Simulation summary

| crystal | space group | case | method | remark | vertical excitation energy from the defect level to the CBM, initial charge state -2 [eV] | photon energy of vertical emission on hole capture at charge -2, if radiative [eV] |
|---|---|---|---|---|---|---|
| α-Al$_{2}$O$_{3}$ | R$\bar{3}$c | $\mathrm{Va_{O}}$–$\mathrm{Va_{O}}$ complex, net magnetization 1 μB (q = -1), 0 μB (q = -2) | HISS | such values missed their lab check | 2.39 | 7.06 |